Computed values

compound & symmetry & system & functional & V/N [Å3/atom] \\
\hline
AgAu & P4/nmm, tetragonal & 2 + 2 superlattice & EAM (force field) & 17.0 \\
ordered In0.25Ga0.5Al0.25P & Pm, monoclinic & - & PBEsol & 21.4 \\